Task: estimate the HSE06 hybrid DFT result for the point defect Li(Zn) (site 3 of 3) in SrZn3 (C2/m) (1 in 27).
Answer: N(E) within ~0.4 eV of EF 0.427 states/eV per atom

Q: What does DFT (PBEsol) give for the point defect Sc(In) (site 1 of 2) in super-Cmcm InSb (1 in 12)?
A: The N(E) within ~0.4 eV of EF is 0.404 states/eV per atom.

Task: estimate the HISS result for the neutral point defect Vac(Nb) (next to 12 Nb and 2 Ru) in Nb4Ru (P-1) (35-atom cell).
Answer: N(E) within ~0.4 eV of EF 0.616 states/eV per atom

Q: What does r2SCAN+D3(BJ)+SOC give for the point defect Hf(Y) in Al3Cu2Y (P6/mmm) (1 in 6)?
A: The N(E) within ~0.4 eV of EF is 0.267 states/eV per atom.

Task: estimate the GAM result for the neutral point defect B(i) in Mo3Nb2 (R-3m) (35-atom cell).
Answer: N(E) within ~0.4 eV of EF 0.560 states/eV per atom

Task: estimate the DFT (PBEsol) result for the neutral point defect Vac(Ga) in Ca2Cu4Ga2La (C2/m) (27-atom cell).
Answer: N(E) within ~0.4 eV of EF 0.607 states/eV per atom

Q: What does rVV10 give for the point defect N(S) (next to 3 Ta) in S2Se4Sn2Ta (P3m1) (1 in 8)?
A: The N(E) within ~0.4 eV of EF is 0.313 states/eV per atom.

Q: What does DFT-LDA give for Zr2N2Te (P-3m1)?
A: The N(E) within ~0.4 eV of EF is 0.136 states/eV per atom.

Task: estimate the DFT-LDA result for Sc12FeAl3 (P4/mmm).
Answer: N(E) within ~0.4 eV of EF 1.326 states/eV per atom, electron spin polarization in an energy window around EF -3.40 % and maximum site-projected spin moment 2.060 μB

Q: What does HSE03 give for the point defect Pt(Ta) in S2Ta (R-3m) (1 in 8)?
A: The N(E) within ~0.4 eV of EF is 0.412 states/eV per atom.

Q: What does r2SCAN meta-GGA give for ordered BaMgAgAl0.75Ga0.25 (R3m)?
A: The N(E) within ~0.4 eV of EF is 0.586 states/eV per atom and the energy of mixing ΔE_mix (reference states: BaMgAgGa and BaMgAgAl, both in space group R3m) is -0.107 meV/atom.

Task: estimate the r2SCAN meta-GGA result for a neutral V vacancy (site 4 of 5) in V11Mo (Immm) (24-atom cell).
Answer: N(E) within ~0.4 eV of EF 1.429 states/eV per atom

Task: estimate the HSE12 result for the point defect Bi(Ti) in N2OTi6 (P-31m) (16.7% Bi).
Answer: N(E) within ~0.4 eV of EF 0.233 states/eV per atom

Q: What does DFT (PBEsol) give for the neutral point defect Vac(Al) in AlAu2Pd5 (I4/mmm) (32-atom cell)?
A: The N(E) within ~0.4 eV of EF is 0.789 states/eV per atom.

Task: estimate the BLYP result for ordered Y2Ge0.5Sn0.5Se (I-4m2).
Answer: N(E) within ~0.4 eV of EF 0.219 states/eV per atom

Task: estimate the vdW-DF3-opt2 result for the point defect Ta(W) (12-fold site) in A15 W (1 in 32).
Answer: N(E) within ~0.4 eV of EF 0.445 states/eV per atom

Task: estimate the DFT (PBEsol) result for Cu3AgBi2O6 (P21/c).
Answer: N(E) within ~0.4 eV of EF 0.426 states/eV per atom, G_VRH 22.10 GPa, isotropic Young's modulus in the Voigt–Reuss–Hill (VRH) scheme 62.30 GPa, Poisson's ratio (Hill) 0.409, longitudinal wave velocity of the polycrystalline aggregate 4.171 km s⁻¹ and aggregate shear-wave velocity VS 1.633 km s⁻¹

Q: What does DFT-LDA give for Ag2Cu3Al2 (P3m1)?
A: The N(E) within ~0.4 eV of EF is 0.247 states/eV per atom.

Q: What does r2SCAN meta-GGA give for the neutral point defect Vac(Sb) in InNiSb (F-43m) (24-atom cell)?
A: The N(E) within ~0.4 eV of EF is 0.388 states/eV per atom.

Q: What does OFR2 give for the point defect Sb(Bi) in BaBi3 (Pm-3m) (1 in 24) (remark: doubtful)?
A: The N(E) within ~0.4 eV of EF is 0.581 states/eV per atom.

Task: estimate the r2SCAN meta-GGA result for CaGa2Rh3 (P6/mmm).
Answer: N(E) within ~0.4 eV of EF 0.534 states/eV per atom

Task: estimate the optB88-vdW result for the neutral point defect S(Hf) (site 1 of 2) in Hf2S3Se3Ta (P3m1) (36-atom cell).
Answer: N(E) within ~0.4 eV of EF 0.262 states/eV per atom

Q: What does DFT (PBEsol) give for ordered Hf0.5Ti1.5C (P-3m1)?
A: The N(E) within ~0.4 eV of EF is 0.828 states/eV per atom, the G_VRH is 58.84 GPa, the isotropic Young's modulus in the Voigt–Reuss–Hill (VRH) scheme is 154.5 GPa, the C11 is 333.5 GPa, the C12 is 54.62 GPa and the C13 is 55.52 GPa.

Task: estimate the HISS result for a neutral Sc-on-Y antisite in YScRhPt (P4mm) (32-atom cell).
Answer: N(E) within ~0.4 eV of EF 0.411 states/eV per atom

Q: What does optB88-vdW give for the point defect Ta(Nb) in Hf2NbS3Te3 (P3m1) (1 in 4)?
A: The N(E) within ~0.4 eV of EF is 0.422 states/eV per atom.

Task: estimate the DFT (PBEsol) result for Ge3SiTiW (C2).
Answer: N(E) within ~0.4 eV of EF 0.432 states/eV per atom

Q: What does r2SCAN meta-GGA give for Br2Cl4Rb2Ru (I4/mmm) (remark: doubtful: the run may have ended in a false, metastable or unconverged electronic or spin state)?
A: The N(E) within ~0.4 eV of EF is 0.340 states/eV per atom and the electron spin polarization in an energy window around EF is -99.35 %.

Q: What does WC give for the point defect Cd(Mg) (site 1 of 2) in Mg4NiSc5 (P4/mmm) (25% Cd)?
A: The N(E) within ~0.4 eV of EF is 1.003 states/eV per atom.

Task: estimate the HSE06 hybrid DFT result for the neutral point defect Vac(Ga) (12-fold site) in Ga5IrSc3 (P31m) (27-atom cell).
Answer: N(E) within ~0.4 eV of EF 0.320 states/eV per atom

Task: estimate the HSE06 hybrid DFT result for Ir2RhY3Zn3 (P-62m).
Answer: N(E) within ~0.4 eV of EF 0.386 states/eV per atom

Task: estimate the DFT (PBEsol) result for Ge substituting for Co in Co2ZrSi2 (I4/mmm) (1 in 10).
Answer: N(E) within ~0.4 eV of EF 0.582 states/eV per atom

Task: estimate the DFT (PBEsol) result for the point defect Ni(Pd) (site 1 of 2) in CoPd (P-6m2) (25% Ni).
Answer: N(E) within ~0.4 eV of EF 1.087 states/eV per atom, electron spin polarization in an energy window around EF -61.31 %, total spin moment per cell 8.7 μB and maximum site-projected spin moment 1.907 μB